Simulation summary

r2SCAN+rVV10//rev-vdW-DF2 gives HMe-amd adsorbed on Al/Ir-terminated IrAl(110) (HMe-amd: N,N'-dimethylacetamidine) (remark: the same calculation in rev-vdW-DF2 missed its lab check) a surface binding energy of the adsorbate, Eb (negative if bound) of -1.83 eV and a formation energy relative to CH4(g), NH3(g) and H2(g) of 3.32 eV.

r2SCAN+rVV10 predicts that AlMe2F adsorbed on α-cristobalite SiO2(101) with 4.9 single silanols per nm² (coverage 0.61 per nm², intact) (remark: this method missed its lab check; counts from the monomer, though the vapour can be largely dimers) has an adsorption energy, negative when adsorption is favourable of -1.60 eV.